{"formula": "Ag₂CdGa₁₂Te₂₀", "sg": "R3", "xc": "r²SCAN+rVV10", "magnetization M [μB per atom]": 0.00}